First-principles data

An O atom (bonded to 2 In and 1 Ga; 3.24 Å from the defect) at interstitial H (charge -1; as a hydroxyl; nearest metals Zn at 2.3 Å, Ga at 2.3 Å, In at 2.6 Å, In at 2.8 Å and In at 2.8 Å) in low-density amorphous InGaZnO4 (4.75 g/cm³) was studied in DFT-r2SCAN (remark: such values missed their lab check; a learned potential made the glass; it may ionize in a larger cell; metals trap two of the electrons, and in HSE06 such forms are almost never as stable as charge +1; includes a lasting rearrangement of the glass), where its quadrupole coupling C_Q of ¹⁷O equals 4.81 MHz and its field-gradient asymmetry η equals 0.63.